Computed values

formula	space group	case	theory	result
francium nickel hydride (FrNiH)	Cmcm, No. 63	-	PET-MAD-S 1.6 (machine-learned potential)	lowest optical phonon at the zone centre (negative if imaginary) 34.20 cm⁻¹
TaSeS	P2/m, No. 10	using the PtSeS cell parameters	SCAN+rVV10	density of states within about 0.4 eV of the Fermi level 0.594 states/eV per atom
ordered Cd0.25Hg0.75F2	Pm, No. 6	-	PBEsol+D3(BJ)	energy of mixing from HgF2 and CdF2 in the Pnma structure 0.744 meV/atom
RbKCu2Se2	P-3m1	-	optPBE-vdW	elastic constant C33 44.90 GPa; elastic constant C44 16.54 GPa; Poisson's ratio (Hill average) 0.237; longitudinal speed of sound in a polycrystal 3.840 km/s; transverse speed of sound in a polycrystal 2.255 km/s; elastic Debye temperature 250.9 K